Calculated properties

| compound | symmetry | case | functional | calculated band gap [eV] | expt. |
|---|---|---|---|---|---|
| hexagonal zirconium vanadium carbide (Zr₂VC) | P6̄m2 | at the lattice parameters of Zr₂TiC | DFT-HSE06 | 0.00 | - |
| rhombohedral indium scandium gallium nitride (In₂ScGaN₄) | R3m | at the lattice parameters of Y₂ScGaN₄ | DFT-HSE06 | 1.74 | - |
| monoclinic Br₂Ca₄PSb | P2/m | - | WC | 0.95 | - |
| trigonal GeSiSn | P3̄m1 | biaxial ε∥ = +4.5%, (0001) plane | HSEsol | 0.00 | - |
| antifluorite Mg₂Si | - | - | r²SCAN0 | 1.34 | band gap = 0.77 eV (cubic) |
| LaCu4In | F-43m | +2% biaxial strain in the (001) plane, other dimensions held | Hartree-Fock | 3.53 | - |
| orthorhombic molybdenum tungsten nitride (Mo₃WN₂) | Pmm2 | uniaxially strained by +2% along [001], zero transverse strain | DFT-HSE06 | 0.00 | - |
| monoclinic SSc₂SeTe | P2₁/m | - | GW (G0W0 from r²SCAN) | 1.56 | - |
| trigonal aluminum silver indium oxide (AlAg₂InO₄) | P3̄m1 | - | DFT-PBEsol | 0.69 | - |
| monoclinic magnesium cadmium zinc sulfide (MgCdZn₂S₄) | Cm | biaxial ε∥ = +2.4%, (001) plane | HISS | 3.47 | - |
| rhombohedral C₃Lu₂N₆ | R3̄c | +1.6% uniaxial deformation along [11̄00] | DFT-PBEsol | 3.92 | - |
| RbLiSeO4 | F-43m | - | DSH | 9.15 | - |
| cubic Hf₂MoPt intermetallic | Fm3̄m | - | DFT-PBEsol | 0.00 | - |
| hexagonal titanium sulfide (TiS) | P6₃/mmc | - | HSE03 | 0.00 | - |
| monoclinic magnesium lead tin sulfide (MgPb₂SnS₄) | C2/m | at p = 3 GPa | DFT-HSE06 | 0.65 | - |
| trigonal rubidium mercury bismuth chloride (RbHgBiCl₆) | P312 | - | r²SCANh | 4.00 | - |
| MgZn2SSe2 | Immm | - | DFT-HSE06 | 0.89 | - |
| monoclinic KLaRbSTe₃Y | Pm | - | evGW@r²SCAN | 3.04 | - |
| Li2HgBr2I2 | P1 | - | GW (G0W0 from r²SCAN) | 4.35 | - |
| cubic AgBC₄N₄ | P4̄3m | uniaxially strained by -3% along [001], zero transverse strain | mTASK | 5.08 | - |
| TaPd | Pmma | - | HISS | 0.00 | - |
| orthorhombic magnesium zinc sulfide (MgZnS₂) | Pmc2₁ | - | DFT-PBEsol | 2.63 | - |
| orthorhombic calcium oxide (CaO₂) | Cmcm | biaxial ε∥ = -1.5%, (001) plane | DFT-HSE06 | 4.54 | - |
| tetragonal palladium indium phosphide (Pd₅InP) | P4/mmm | at the lattice parameters of Ni₅InP | DFT-r2SCAN | 0.00 | - |
| tetragonal Cs₂I₄S | I4/mmm | - | HISS | 2.94 | - |
| cubic magnesium nickel sulfide (MgNi₃S₄) | P4̄3m | - | DFT-HSE06 | 0.00 | - |
| cubic ZrPd₂Mg intermetallic | Fm3̄m | - | HSE12 | 0.00 | - |
| ilmenite-type LiNbO₃ | - | biaxial ε∥ = +1%, (0001) plane | DFT-HSE06 | 5.47 | unstrained LiNbO3 (R3c): optical gap = 3.81 eV (powder, direct allowed Tauc fit, UV-Visible Tauc plot) |
| orthorhombic PW | - | +2% uniaxial deformation along [100] | DFT-PBEsol | 0.00 | unstrained PW (B31, Pnma): band gap = 0 eV (a metal, no gap) |
| monoclinic C₂KO₂ | C2/m | - | DFT-HSE06 | 4.24 | - |
| tetragonal rubidium magnesium antimonide (RbMgSb) | P4/nmm | - | DFT-HSE06 | 1.66 | - |
| rhombohedral CsIS₃ | R3m | - | DD-r²SCANH | 2.05 | - |